Calculated properties

1. HfO2 (hafnium dioxide) in Pca2_1, tantalum on the hafnium site, net spin 1 μB at charge -4 and 0 μB at charge -5: hybrid DFT (HSE06) (remark: an unsure charge correction; such values missed their lab check) PL FWHM (0 K, hole capture, initial charge -5) 0.45 eV
2. β-trisilicon tetranitride in P6_3/m, osmium on the silicon site, net spin 2 μB at charge -4 and 1 μB at charge -5, in a metastable form at charge -4: DFT (r2SCAN) (remark: one charge is never the lowest (negative U); an unsure charge correction; such values missed their lab check) photoluminescence linewidth at 0 K for recombination of a conduction-band electron with the defect in charge state -4 0.52 eV, PL FWHM (0 K, hole capture, initial charge -5) 0.49 eV
3. 4H-carborundum in P6_3mc, molybdenum on the silicon site, on the quasi-cubic site of Si, net spin 2 μB at charge 0 and 3 μB at charge -1: DD-r²SCAN (remark: the spin is unsure; such values missed their lab check) PL FWHM (0 K, hole capture, initial charge -1) 0.38 eV